MgZnCdSe3 (space group P21) by hybrid DFT (HSE06) (remark: doubtful: it includes the strain energy of another functional's geometry) → energy of mixing from MgZn2Se3 and MgCd2Se3 in the Cmc21 structure 1.604 meV/atom